Calculated properties

DFT (PBE) run on wurtzite boron nitride, +1.5% biaxial (0001) strain at constant perpendicular cell length finished: mean nearest-neighbour (NN) spacing = 1.583 Å, smallest first-neighbour distance of nitrogen = 1.583 Å, d_max from N to its first coordination shell = 1.587 Å
DFT (PBEsol) run on Ta3NbO10 (space group Pm), +2% biaxial (001) strain at constant perpendicular cell length finished: mean nearest-neighbour (NN) spacing = 1.901 Å, smallest first-neighbour distance of tantalum = 1.852 Å, d_max from Ta to its first coordination shell = 2.200 Å
DFT (PBE) run on Ag8SnSe6 (space group Pmn21), shear strain of +3.6% between the [010] and [001] directions finished: mean nearest-neighbour (NN) spacing = 2.607 Å, smallest first-neighbour distance of silver = 2.556 Å, d_max from Ag to its first coordination shell = 3.675 Å
DFT (PBE) run on Hg6SSe5 (space group P3m1), in the unit cell of Cd6SSe5 finished: mean nearest-neighbour (NN) spacing = 2.648 Å, average distance from the Hg site to its 4 nearest neighbors = 2.660 Å
DFT (PBEsol) run on cubic argentous oxide (space group Pn-3m), shear strain of +3.6% between the [001] and [110] directions finished: mean nearest-neighbour (NN) spacing = 2.038 Å, smallest first-neighbour distance of silver = 2.037 Å, d_max from Ag to its first coordination shell = 2.041 Å
PBE+D3(BJ) run on In6GeSSe4, nanosheet finished: mean nearest-neighbour (NN) spacing = 2.633 Å, cell parameter a = 4.012 Å, lattice parameter b = 11.75 Å, average distance from the Ge site to its 3 nearest neighbors = 2.667 Å
DFT (PBEsol) run on zinc germanium dinitride (space group R-3m), +1.5% biaxial (10-10) strain at constant perpendicular cell length finished: mean nearest-neighbour (NN) spacing = 2.083 Å, smallest first-neighbour distance of nitrogen = 2.031 Å, d_max from N to its first coordination shell = 2.244 Å
DFT (PBE) run on Y2InGaO6 (space group P-6m2), shear strain of +2.4% between the [11-20] and [0001] directions finished: mean nearest-neighbour (NN) spacing = 2.082 Å, smallest first-neighbour distance of oxygen = 1.882 Å, d_max from O to its first coordination shell = 2.332 Å
DFT (PBEsol) run on Hf2NbVO8 (space group Cmm2), uniaxial [100] strain of -3%, laterally clamped finished: mean nearest-neighbour (NN) spacing = 1.974 Å, smallest first-neighbour distance of oxygen = 1.933 Å, d_max from O to its first coordination shell = 2.117 Å
DFT (PBE) run on SnSi9 (space group R3m), shear strain of +1.5% between the [11-20] and [0001] directions finished: mean nearest-neighbour (NN) spacing = 2.382 Å, smallest first-neighbour distance of silicon = 2.349 Å, d_max from Si to its first coordination shell = 2.612 Å
DFT (PBEsol) run on gallium(II) selenide, nanosheet, in the unit cell of GaTe finished: mean nearest-neighbour (NN) spacing = 2.486 Å, vertical distance between the top and bottom atoms = 5.009 Å, average distance from the Se site to its 3 nearest neighbors = 2.539 Å
DFT (PBEsol) run on Ag2S (space group Cmcm), -1.5% biaxial strain in the (001) plane, other dimensions held finished: mean nearest-neighbour (NN) spacing = 2.415 Å, smallest first-neighbour distance of silver = 2.404 Å, d_max from Ag to its first coordination shell = 2.595 Å
DFT (PBEsol) run on Sn6C5 (space group C2/m), shear strain of +2.25% between the [010] and [001] directions finished: mean nearest-neighbour (NN) spacing = 2.343 Å, smallest first-neighbour distance of carbon = 2.320 Å, d_max from C to its first coordination shell = 2.463 Å
DFT (PBEsol) run on In2AlSbAs2 (space group P3m1), +1.6% biaxial (0001) strain at constant perpendicular cell length finished: mean nearest-neighbour (NN) spacing = 2.606 Å, smallest first-neighbour distance of arsenic = 2.467 Å, d_max from As to its first coordination shell = 2.671 Å
PBE+D3(BJ) run on Mo4S4SeTe3 (space group P3m1), +4.5% shear strain between [11-20] and [1-100] finished: mean nearest-neighbour (NN) spacing = 2.505 Å, smallest first-neighbour distance of selenium = 2.520 Å, d_max from Se to its first coordination shell = 2.555 Å
r²SCAN+D3(BJ) run on MgZnCl4 (space group P-4m2), uniaxial [110] strain of +2%, laterally clamped finished: mean nearest-neighbour (NN) spacing = 2.313 Å, smallest first-neighbour distance of zinc = 2.291 Å, d_max from Zn to its first coordination shell = 2.291 Å